Calculated properties

When Mo2N (phase not stated) is measured, the formation enthalpy is -19.5 kcal/mol, or -0.2819 eV/atom (298 K). We ran DFT (PBEsol) on dimolybdenum nitride [Pnnm, #58] and found that its formation energy is -0.41 eV per atom. When potassium trichlorostannate [Pnma, #62] is calculated with r2SCAN+rVV10, the formation energy is -1.67 eV per atom. We ran r2SCAN meta-GGA on RbB5C [Pmc21, #26] and found that its formation energy is -0.10 eV per atom. We ran r2SCAN meta-GGA on RhScH4 [Cmcm, #63] and found that its formation energy is -0.47 eV per atom. When AgCsICl [Cmc21, #36] is calculated with r2SCAN+rVV10, the formation energy is -1.26 eV per atom. We ran r2SCAN+rVV10 on IrSeBr [Pmmn, #59] and found that its formation energy is -0.34 eV per atom. We ran r2SCAN+rVV10 on Rb2AgVSe4 [Fddd] and found that its formation energy is -1.01 eV per atom. We ran r2SCAN meta-GGA on ordered Sr0.5Ca1.5NBr [Pm, #6] and found that its formation energy is -1.60 eV per atom. When CuTcTi2 [Fm-3m, #225] is calculated with r2SCAN+rVV10, the formation energy is -0.34 eV per atom. In experiments on Re2N (phase not stated), the formation enthalpy is 1 kcal/mol (298 K). When Re2N [P63/mmc, #194] is calculated with r2SCAN meta-GGA, the formation energy is -0.05 eV per atom. When ZrHfOCl2 [P3m1, #156] is calculated with r2SCAN+rVV10, the formation energy is -2.01 eV per atom. When Au3KS2 [P-3m1, #164] is calculated with r2SCAN meta-GGA, the formation energy is -0.49 eV per atom.